Formula; Case; Method; Remark; n-type SBH difference between polarization states (away from minus toward the electrode) [eV]
a shorted capacitor of tetragonal (P4mm) BaTiO3 (001) between RuO2-ended SrRuO3(001) electrodes; 25 cation planes thick, ending in BaO, cubic perovskite SrRuO3 strained to fit the film, abrupt single-domain model; PBEsol with a finer k-mesh on r²SCAN+rVV10 geometries; "the same calculation in r2SCAN+rVV10 missed its lab check; sensitive to spin; a band edge is near the Fermi level in r2SCAN+rVV10, so carriers may spill into the film; includes any change in the interface's bonding"; 0.81